Simulation summary

Within r2SCAN+U, CaCo$_2$O$_4$ (space group I4$_1$/a, No. 88) is found to have a shear modulus of 51 GPa and a Young's modulus of 135 GPa. Within r2SCAN, Ca$_2$MgPd$_{13}$Si$_2$ (space group R3m, No. 160) is found to have a bulk modulus of 130 GPa. Within PBEsol, Hf2TiOs2Pd2 (space group I4/mmm) is found to have a theoretical band gap of 0.00 eV. Mo$_3$P$_4$ (space group P6$_3$/mmc, No. 194) was studied in r2SCAN, where its formation energy equals -0.63 eV per atom. Within r2SCAN+rVV10, Si3O3(PO4)2 (space group P1) is found to have a density of 2.58 g/cm³, an energy above competing phases of 22 meV/atom and a cohesive energy of 6.03 eV/atom. LaLuSi2Se6 (space group R3) was studied in r2SCAN, where its volume equals 29.0 Å³ per atom. InSb$_3$(PO$_4$)$_6$ (space group Pc, No. 7) was studied in HSE06, where its volume equals 12.9 Å³ per atom. CsInB$_2$N$_2$ (space group P$\bar{6}$m2, No. 187) was studied in r2SCAN+rVV10, from the elastic constants, where its longitudinal sound speed of a polycrystal equals 4.66 km/s, its shear sound speed of a polycrystal equals 2.66 km/s and its Debye temperature from the elastic constants equals 106 K.